Calculated properties

r²SCAN+rVV10 gives an N atom (in C4H12HfN2; bonded to 2 C and Hf, and to Hf of the surface) of the adsorbed product of the step O-H* + O-Hf(NMe2)3* → (O)2Hf(NMe2)2* + HNMe2 (earlier: Hf(NMe2)4 binds at O-H and loses NMe2 as HNMe2) on hydroxylated monoclinic HfO₂ (001) facet with 7.6 μ-OH groups per nm² (coverage = 0.95/nm2) (remark: the product may have lower forms) a shortest bond length N-C of 1.46 Å, a longest bond length N-C of 1.47 Å, a bond length N-Hf of 2.20 Å, a bond length N-Hf (to the surface) of 2.35 Å and a height above the adsorbate-free surface's top heavy atom of 1.2 Å.